crystal	symmetry	theory	result	measured
Tl₂Mo₆Te₃S₃	#174	r2SCAN	volume 24.5 Å³/atom	-
BaPd₃Pb₅ intermetallic	#191	r2SCAN	density 10.11 g/cm³; energy above competing phases 71 meV/atom; states at Fermi level 0.57 per eV per atom	-
MgAuIn	F-43m	r2SCAN	shear modulus 23 GPa; Young's modulus 62 GPa	-
barium iron oxide (BaFe₂O₄)	#40	r2SCAN+U	density 4.56 g/cm³; energy above competing phases 6 meV/atom	BaFe2O4 (hexagonal, P63/mmc): density 4.78 g/cm³ (298 K, X-ray)